With PBEsol, we obtain for tetragonal Mo2RuIr5Al4 (space group I4/mmm) (remark: doubtful) an enthalpy of mixing ΔH_mix from the P4/mmm end members MoIr3Al2 and MoRu3Al2 of -15.65 meV/atom.
With HSE12s, we obtain for MoRu2IrAl2 (space group I4mm) (remark: doubtful) an enthalpy of mixing ΔH_mix from the P4/mmm end members MoIr3Al2 and MoRu3Al2 of -18.08 meV/atom.